formula  symmetry  method  result
PdNi2Si3  P4mm  MACE-MPA-0 (machine-learned potential)  bulk modulus 155 GPa
TaP (tantalum phosphide)  P$\bar{6}$2m, hexagonal  r2SCAN  enthalpy of formation -0.41 eV/atom